Crystal	Space group	System	Theory	Result
NbNa3SeS3	R3m, #160	-	r²SCAN+D3	magnetic moment 0.00 μ_B/atom
IrBrCl2	C2/m, #12	-	r²SCAN+rVV10	mass density 6.08 g cm⁻³; energy above the convex hull of competing phases 2 meV atom⁻¹; cohesive energy 3.56 eV/atom
Au2BaK	Fm-3m, #225	wavelength: 633, thickness: 10	PBEsol, for the best-conducting or the mean polarisation	energy of the first plasmon for the polarisation of highest conductivity or averaged over polarisations 1.75 eV
LaSiI	P-3m1, #164	-	r²SCAN+rVV10	magnetic moment 0.00 μ_B/atom